DFT results

When the (0001) surface of BaPdZn in P63/mmc is calculated with LDA, the work function φ is 2.2 eV. We ran r2SCAN on Fe2YSi2(105) in I4/mmm and found that its work function φ is 3.7 eV. When Hf6ON2(0001) in P-31m is calculated with r²SCAN+rVV10, the work function φ is 4.5 eV. We ran r2SCAN on the (112) surface of dizirconium silicide (Zr2Si) in I4/mcm and found that its work function φ is 3.3 eV. When TiHoGe(001) in P4/nmm is calculated with r2SCAN, the work function φ is 2.8 eV. We ran r2SCAN on the (101) surface of CrB-type ScSi in Cmcm and found that its work function φ is 4.1 eV. When the (30-32) surface of ErIrSn in P-62m is calculated with r2SCAN, the work function φ is 4.0 eV. We ran r²SCAN+rVV10 on the (331) surface of D03 Ta3W in Fm-3m and found that its work function φ is 4.4 eV. We ran r2SCAN on In11Ni6Nd5(331) in Cmmm (nonmagnetic calculation) and found that its work function φ is 3.9 eV. We ran r2SCAN on Ta3Zr2Ge4(011) in Pnma and found that its work function φ is 4.2 eV. We ran r2SCAN on V3Ta2C4(101) in C2/m and found that its work function φ is 3.7 eV. When Ba (bcc, Im-3m) is measured, the work function is 2.52 eV. When the (100) surface of Ba in Im-3m is calculated with r2SCAN, the work function φ is 2.3 eV. We ran r²SCAN+rVV10 on AuY(010) in Cmcm and found that its work function φ is 3.5 eV. We ran r2SCAN on the (211) surface of ZrSb2 in Pnnm and found that its work function φ is 4.3 eV. When the (102) surface of Sc2SbS in Pnma is calculated with r²SCAN+rVV10, the work function φ is 3.5 eV. When Zn5Pt6Mn(111) in Cmmm is calculated with r2SCAN, the work function φ is 4.8 eV. When the (110) surface of BaBi3 in Pm-3m is calculated with r2SCAN, the work function φ is 3.7 eV. When HgMgLi4(10-12) in P-3m1 is calculated with r2SCAN, the work function φ is 2.9 eV. When Ir6Ti2B(110) in Fm-3m is calculated with r2SCAN, the work function φ is 4.6 eV. We ran r2SCAN on Rh3Mg2Si(110) in Cmmm and found that its work function φ is 3.8 eV. We ran r2SCAN on Cd3Au2(10-10) in P-3m1 and found that its work function φ is 4.0 eV. We ran PBEsol on Hf6C5N(131) in C2/m and found that its work function φ is 3.7 eV. When In4Pd2Sc(001) in P4/mmm is calculated with r2SCAN, the work function φ is 4.2 eV. When Zr5Sb3S(10-12) in P63/mcm is calculated with PBEsol, the work function φ is 3.6 eV.